According to PET-OMAD-S (machine-learned potential), Ga4P3N (Cm, monoclinic) has a bulk modulus of 92 GPa.
At the SevenNet-l3i5 (machine-learned potential) level, NbVCN (I41md, tetragonal) shows a bulk modulus of 279 GPa.
At the PET-OMAD-S (machine-learned potential) level, CuGePS (R3m, rhombohedral) shows a bulk modulus of 85 GPa.
At the MACE-MPA-0 (machine-learned potential) level, GaRhCa (P4/nmm, tetragonal) shows a bulk modulus of 53 GPa.